- gaseous IrCp(NH3), name: ammine(cyclopentadienyl)iridium: G0W0@ωB97X-D3(BJ)//ωB97X-D3(BJ) (remark: not checked against measurements) binding energy of occupied level 13, counted from the highest, with levels of like energy grouped 13.4 eV, binding energy of occupied level 14, counted from the highest, with levels of like energy grouped 14.2 eV, binding energy of occupied level 15, counted from the highest, with levels of like energy grouped 17.1 eV, binding energy of occupied level 16, counted from the highest, with levels of like energy grouped 17.6 eV, binding energy of occupied level 17, counted from the highest, with levels of like energy grouped 17.9 eV, binding energy of occupied level 18, counted from the highest, with levels of like energy grouped 22.0 eV
- gaseous WCl5(NHMe2), name: pentachloro(dimethylamine)tungsten: G0W0@ωB97X-D3(BJ)//ωB97X-D3(BJ) (remark: not checked against measurements) binding energy of occupied level 13, counted from the highest, with levels of like energy grouped 13.6 eV, binding energy of occupied level 14, counted from the highest, with levels of like energy grouped 14.0 eV, binding energy of occupied level 15, counted from the highest, with levels of like energy grouped 14.0 eV, binding energy of occupied level 16, counted from the highest, with levels of like energy grouped 14.6 eV, binding energy of occupied level 17, counted from the highest, with levels of like energy grouped 14.7 eV, binding energy of occupied level 18, counted from the highest, with levels of like energy grouped 15.1 eV
- gaseous CF3O, name: trifluoromethoxy radical: G0W0@ωB97X-D3(BJ)//ωB97X-D3(BJ) (remark: not checked against measurements) binding energy of occupied level 13, counted from the highest, with levels of like energy grouped 33.0 eV, binding energy of occupied level 14, counted from the highest, with levels of like energy grouped 34.8 eV, binding energy of occupied level 15, counted from the highest, with levels of like energy grouped 39.2 eV
- gaseous AsCl2(hmds), name: (bis(trimethylsilyl)amino)dichloroarsine: G0W0@ωB97X-D3(BJ)//ωB97X-D3(BJ) binding energy of occupied level 13, counted from the highest, with levels of like energy grouped 14.6 eV, binding energy of occupied level 14, counted from the highest, with levels of like energy grouped 15.1 eV, binding energy of occupied level 15, counted from the highest, with levels of like energy grouped 15.5 eV, binding energy of occupied level 16, counted from the highest, with levels of like energy grouped 16.8 eV, binding energy of occupied level 17, counted from the highest, with levels of like energy grouped 19.0 eV
- gaseous Co(CO)(NO)(CNMe), name: carbonyl(methyl isocyanide)(nitrosyl)cobalt: G0W0@ωB97X-D3(BJ)//ωB97X-D3(BJ) (remark: not checked against measurements; spin-contaminated) binding energy of occupied level 13, counted from the highest, with levels of like energy grouped 14.2 eV, binding energy of occupied level 14, counted from the highest, with levels of like energy grouped 14.8 eV, binding energy of occupied level 15, counted from the highest, with levels of like energy grouped 15.0 eV, binding energy of occupied level 16, counted from the highest, with levels of like energy grouped 15.4 eV, binding energy of occupied level 17, counted from the highest, with levels of like energy grouped 15.7 eV, binding energy of occupied level 18, counted from the highest, with levels of like energy grouped 16.2 eV
- gaseous Zr(NMe2)(OH), name: (dimethylamido)(hydroxo)zirconium: G0W0@ωB97X-D3(BJ)//ωB97X-D3(BJ) (remark: not checked against measurements; a ground state's spin is unsure; spin-contaminated) binding energy of occupied level 13, counted from the highest, with levels of like energy grouped 20.1 eV, binding energy of occupied level 14, counted from the highest, with levels of like energy grouped 23.1 eV, binding energy of occupied level 15, counted from the highest, with levels of like energy grouped 27.3 eV, binding energy of occupied level 16, counted from the highest, with levels of like energy grouped 29.5 eV, binding energy of occupied level 17, counted from the highest, with levels of like energy grouped 36.4 eV, binding energy of occupied level 18, counted from the highest, with levels of like energy grouped 36.8 eV
- gaseous Pt(MeCp)Me3, name: trimethyl(methylcyclopentadienyl)platinum: G0W0@ωB97X-D3(BJ)//ωB97X-D3(BJ) (remark: not checked against measurements) binding energy of occupied level 13, counted from the highest, with levels of like energy grouped 14.9 eV, binding energy of occupied level 14, counted from the highest, with levels of like energy grouped 17.0 eV, binding energy of occupied level 15, counted from the highest, with levels of like energy grouped 17.9 eV, binding energy of occupied level 16, counted from the highest, with levels of like energy grouped 18.3 eV, binding energy of occupied level 17, counted from the highest, with levels of like energy grouped 21.1 eV, binding energy of occupied level 18, counted from the highest, with levels of like energy grouped 21.7 eV
- gaseous MeOCH2CH2OMe, name: 1,2-dimethoxyethane: G0W0@ωB97X-D3(BJ)//ωB97X-D3(BJ) binding energy of occupied level 13, counted from the highest, with levels of like energy grouped 17.1 eV
- gaseous AcOnBu, name: butyl acetate: G0W0@ωB97X-D3(BJ)//ωB97X-D3(BJ) binding energy of occupied level 13, counted from the highest, with levels of like energy grouped 16.2 eV, binding energy of occupied level 14, counted from the highest, with levels of like energy grouped 16.8 eV, binding energy of occupied level 15, counted from the highest, with levels of like energy grouped 16.9 eV, binding energy of occupied level 16, counted from the highest, with levels of like energy grouped 18.9 eV, binding energy of occupied level 17, counted from the highest, with levels of like energy grouped 19.8 eV
- gaseous Hf(NH2)3(NMe2), name: triamido(dimethylamido)hafnium: G0W0@ωB97X-D3(BJ)//ωB97X-D3(BJ) (remark: not checked against measurements) binding energy of occupied level 13, counted from the highest, with levels of like energy grouped 19.7 eV, binding energy of occupied level 14, counted from the highest, with levels of like energy grouped 22.7 eV, binding energy of occupied level 15, counted from the highest, with levels of like energy grouped 25.2 eV, binding energy of occupied level 16, counted from the highest, with levels of like energy grouped 26.9 eV, binding energy of occupied level 17, counted from the highest, with levels of like energy grouped 39.5 eV
- gaseous GeMe3(CF3), name: trimethyl(trifluoromethyl)germane: G0W0@ωB97X-D3(BJ)//ωB97X-D3(BJ) (remark: not checked against measurements) binding energy of occupied level 13, counted from the highest, with levels of like energy grouped 22.5 eV, binding energy of occupied level 14, counted from the highest, with levels of like energy grouped 22.8 eV, binding energy of occupied level 15, counted from the highest, with levels of like energy grouped 23.6 eV, binding energy of occupied level 16, counted from the highest, with levels of like energy grouped 37.5 eV, binding energy of occupied level 17, counted from the highest, with levels of like energy grouped 40.0 eV
- gaseous ScH(iPr)2, name: hydridodiisopropylscandium: G0W0@ωB97X-D3(BJ)//ωB97X-D3(BJ) (remark: not checked against measurements) binding energy of occupied level 13, counted from the highest, with levels of like energy grouped 24.6 eV, binding energy of occupied level 14, counted from the highest, with levels of like energy grouped 37.4 eV